DFT results

| Compound | Space group | Case | Functional | d_min(Rh–Rh) [Å] | Shortest Rh–Sc distance [Å] | Shortest Rh–Al distance [Å] | d_min(Sc–Sc) [Å] | Shortest Sc–Al distance [Å] | d_min(Al–Al) [Å] |
|---|---|---|---|---|---|---|---|---|---|
| Al₃Sc | Pm3̄m | randomly distributed Rh_Al substitutional defects, 4% of Al sites, equivalent to 2.9 per 100 total lattice sites | PBEsol | 3.00 | 2.83 | 2.68 | 3.98 | 2.78 | 2.69 |